DFT results

According to PET-OMat-S (machine-learned potential), ordered Rb0.5Na0.5BaP in No. 115 (remark: without LO-TO splitting) has a highest zone-center phonon frequency of 213 cm⁻¹.
At the PET-MAD-S 1.6 (machine-learned potential) level, Au2ZnSiS4 in No. 7 (remark: without LO-TO splitting) shows a highest zone-center phonon frequency of 524 cm⁻¹.